Simulation summary

| compound | system | functional | remark | l = 0 component of the spin population in the atom's PAW augmentation sphere [electrons] | p spin population ρ_p inside the atom's PAW sphere [electrons] | l = 2 spin population in the atom's PAW augmentation sphere [electrons] |
|---|---|---|---|---|---|---|
| a-InGaZnO4 (low density, 5.53 g/cc) | In atom (neighbours O at 2.08, 2.09, 2.17, 2.18 and 2.23 Å; nearest metal Ga at 2.96 Å; 4.73 Å from the defect) at an O vacancy with one H 3.2 Å away (charge 0; as H on metal; the missing O was bonded to 3 In and 1 Ga; the metals nearest to the vacant site are In at 1.9 Å, Zn at 2.1 Å, In at 2.3 Å, Ga at 3.0 Å and Ga at 3.5 Å) | HSE06 on r²SCAN geometries | a learned potential made the glass; this form is never the stable one in HSE06 | 0.004 | 0.001 | 0.000 |